Calculated properties

TaCr2(210) [Fd-3m, cubic], spin-restricted
functional: r2SCAN+rVV10
work function Φ: 4.23 eV

Be2PdO3 [P42/mmc]
functional: r²SCAN
theoretical bandgap energy: 0.45 eV

MnTiGeO5(110) [P-1, triclinic]
functional: r2SCAN+U
surface energy per unit area: 0.81 J/m^2

HgCd3In2As2S4 [Pm], (21-3) surface
functional: r²SCAN
surface energy per unit area: 0.47 J/m^2